[r2SCAN] Li3Cl2At in #44, (001)-plane biaxial strain: +2.4%, cell clamped out of plane (remark: without LO-TO splitting): maximum zone-center phonon frequency (no LO-TO splitting) = 352 1/cm
[r2SCAN] Nb2Mo3 in #69: volume = 16.5 Å³/atom